Simulation summary

clean Si(111)-2×2 with adatoms, band of the umbrella of BH3 bonded to Si (one mode per cell) at the reacting site after the step B2H6(g) → BH3* + BH3(g) (at an adatom and the nearest rest atom (bare Si and bare Si)), 1.5 nm² cell | rev-vdW-DF2 (remark: the product may have lower forms) | ω_harm: 935 cm-1
beta-Si3N4 (P63/m), Hf on Si's site next to Si on N's site, charge +4, Cs symmetry, local vibrational mode: the 2nd highest of 4 found about its light atoms, mostly of atoms other than the defect's Si, in a phonon gap | HSE06 at r2SCAN's lattice (remark: its lab check passed, but had no case like this; further local modes may be missing) | harmonic vibrational wavenumber: 805 cm-1
α-quartz silicon dioxide (No. 154), complex formed by B incorporated on the Si sublattice and P incorporated on the Si sublattice, charge 0, C1 symmetry, local vibrational mode: the highest of 6 | HSE06 at r2SCAN's lattice (remark: its lab check passed, but had no case like this) | harmonic vibrational wavenumber: 1357 cm-1
hydroxylated monoclinic HfO2(-111), with 2.3 terminal OH and 2.3 bridging OH per nm², gain peak (mostly the O-H stretch of OH bonded to Hf) in the infrared difference spectrum (after less before, reacting groups only, field normal to the surface, 20 cm-1 line width) of the step (O)2HfCl2* + H2O → (O)2HfCl(OH)* + HCl (earlier: HfCl4 binds at O-H and loses Cl as HCl, then the grafted group loses Cl as HCl to another O-H), 1.3 nm² cell | r2SCAN+rVV10 (remark: such values missed their lab check in r2SCAN+rVV10; the product may have lower forms) | ω_harm: 3809 cm-1
(0001)-oriented α-Al2O3 with a hydroxylated surface (15.3 bridging OH sites/nm²), band of the bend of OH bonded to two Al (the highest in wavenumber of 4 such; 6 modes per cell) at the reacting site before the step O-H* + O-MoF5* → (O)2MoF4* + HF (earlier: MoF6 binds at O-H and loses F as HF), 1.4 nm² cell | rev-vdW-DF2 (remark: such values missed their lab check in r2SCAN+rVV10) | intensity-weighted centroid of the harmonic frequencies: 932 cm-1